Computed values

Calculations on the reaction HfCp(NMe2)3 → C11H22HfN3* + H* (by C-H scission; HfCp(NMe2)3 = (cyclopentadienyl)tris(dimethylamido)hafnium) at a full inhibitor layer of benzotriazole (bound by benzotriazole → C6H5N3*; 2.0 per nm²), less one molecule per cell, on W (110), bare (1.48 nm² supercell) with r2SCAN+rVV10 (remark: not checked against measurements) yield an E_TS relative to the separated reactants of -1.28 eV, a reaction barrier from the adsorbed state of 1.13 eV, a ΔE_TS, inhibited minus uninhibited surface, each at its best site of 1.93 eV and an energy of the adsorbed products relative to the separated reactants of -2.51 eV.

Calculations on the reaction Zr(NMe2)4 → C8H23N4Zr* + H* (by C-H scission; Zr(NMe2)4 = tetrakis(dimethylamido)zirconium) at a full inhibitor layer of acetic acid (bound by AcOH → C2H3O2* + ½ H2; 6.7 per nm²), less one molecule per cell, on Cu (111), bare (1.48 nm² supercell) with r2SCAN+rVV10 (remark: not checked against measurements; an unconfirmed saddle; the inhibitors move aside, over an unknown barrier) yield an E_TS relative to the separated reactants of -0.36 eV, a reaction barrier from the adsorbed state of 0.55 eV and a ΔE_TS, inhibited minus uninhibited surface, each at its best site of 0.85 eV.

Calculations on the reaction Mo(CO)6 → Mo(CO)5* + CO at a full inhibitor layer of butylphosphonic acid (bound by BuPO3H2 + OH* → PC4H10O3* + H2O; 5.4 per nm²), less one molecule per cell, on amorphous Al2O3 film surface with an areal OH density of 7.2/nm² (1.11 nm² supercell) with optB88-vdW//r2SCAN+rVV10 (remark: not checked against measurements; from a constrained structure, not a true saddle; one patch of a glass that a learned potential made; the reference layer relaxed to a lower form; the slab has a lower form) yield an E_TS relative to the separated reactants of 4.41 eV and a reaction barrier from the adsorbed state of 5.24 eV.

Calculations on the reaction [C6H4N3]* + Hf(NMe2)4 → NMe2* + [C6H4N3]Hf(NMe2)3 (Hf(NMe2)4 = tetrakis(dimethylamido)hafnium) at a full inhibitor layer of benzotriazole (bound by benzotriazole + OH* → C6H4N3* + H2O; 2.1 per nm²), less one molecule per cell, on amorphous SiO2 film surface with an areal OH density of 4.1/nm² (1.45 nm² supercell) with ωB97M-V//r2SCAN+rVV10 (remark: not checked against measurements; an unconfirmed saddle; one patch of a glass that a learned potential made; the reference layer relaxed to a lower form; the slab has a lower form) yield an E_TS relative to the separated reactants of -0.98 eV and a reaction barrier from the adsorbed state of 0.11 eV.

With optB88-vdW//r2SCAN+rVV10, we obtain for the reaction Hf(OtBu)4 → C16H35HfO4* + H* (by C-H scission; Hf(OtBu)4 = tetrakis(tert-butoxo)hafnium) at a full inhibitor layer of butanal (bound by butanal → C4H7O* + ½ H2; 3.8 per nm²) on Ru (0001), bare (1.57 nm² supercell) (remark: not checked against measurements; the inhibitors move aside, over an unknown barrier) an E_TS relative to the separated reactants of 0.48 eV, a reaction barrier from the adsorbed state of 1.86 eV, a ΔE_TS, inhibited minus uninhibited surface, each at its best site of 2.19 eV and an energy of the adsorbed products relative to the separated reactants of 0.39 eV.

Calculations on the reaction N-H* + Ru(EtCp)2 → N-Ru(EtCp)* + EtCpH (Ru(EtCp)2 = bis(ethylcyclopentadienyl)ruthenium) at a full inhibitor layer of butylamine (bound by BuNH2 → C4H11N*; 1.7 per nm²) on amorphous Si3N4 with 4.3 NH2 and 4.3 NH per nm² (1.16 nm² cell) with r2SCAN+rVV10 (remark: not checked against measurements; an unconfirmed saddle; its edge-sharing tetrahedra may be unusually reactive; one patch of a glass that a learned potential made; the slab has a lower form) yield an E_TS relative to the separated reactants of 1.53 eV, a reaction barrier from the adsorbed state of 2.64 eV and a ΔE_TS, inhibited minus uninhibited surface, each at its best site of -0.08 eV.

With rev-vdW-DF2//r2SCAN+rVV10, we obtain for the reaction [C4H9S]* + Hf(NMe2)4 → NMe2* + [C4H9S]Hf(NMe2)3 (Hf(NMe2)4 = tetrakis(dimethylamido)hafnium) at a full inhibitor layer of butanethiol (bound by BuSH → C4H9S* + ½ H2; 5.4 per nm²) on Pt (111), bare (1.67 nm² supercell) (remark: not checked against measurements; a surface atom is drawn up, over an unknown barrier; an inhibitor lifts off the surface, over an unknown barrier; from a constrained structure, not a true saddle) an E_TS relative to the separated reactants of 3.24 eV and a reaction barrier from the adsorbed state of 3.76 eV.

Calculations on the reaction [O]* + MoO2Cl2 → Cl* + [O]MoO2Cl* at a full inhibitor layer of pivalic acid (bound by tBuCOOH → C5H9O* + O* + ½ H2; 2.6 per nm²) on Mo (110), bare (1.54 nm² supercell) with rev-vdW-DF2//r2SCAN+rVV10 (remark: not checked against measurements; the top may be a constrained point on the way into the layer) yield an E_TS relative to the separated reactants of -0.11 eV.

Calculations on the reaction [C4H7O]* + MoF6 → F* + [C4H7O]MoF5* at a full inhibitor layer of butanal (bound by butanal → C4H7O* + ½ H2; 5.6 per nm²), less one molecule per cell, on clean (100) surface of TiN (1.78 nm² supercell) with optB88-vdW//r2SCAN+rVV10 (remark: not checked against measurements; a lower path may exist; from a constrained structure, not a true saddle; the top may be a constrained point on the way into the layer) yield an E_TS relative to the separated reactants of -1.43 eV.

With HSE06-D3(BJ)//r2SCAN+rVV10, we obtain for the reaction O-H* + Hf(MeCp)2Me2 → O-Hf(MeCp)Me2* + MeCpH (Hf(MeCp)2Me2 = dimethylbis(methylcyclopentadienyl)hafnium) at a full inhibitor layer of butanethiol (bound by BuSH + OH* → C4H9S* + H2O; 3.3 per nm²), less one molecule per cell, on amorphous HfO2 film surface with an areal OH density of 6.7/nm² (1.19 nm² supercell) (remark: not checked against measurements; an unconfirmed saddle; one patch of a glass that a learned potential made) an E_TS relative to the separated reactants of 0.36 eV, a reaction barrier from the adsorbed state of 1.35 eV and a ΔE_TS, inhibited minus uninhibited surface, each at its best site of 0.52 eV.